Calculated properties

According to PBE, Zn4PTe2Br (space group Pmm2) has a volume of 27.4 Å³ per atom.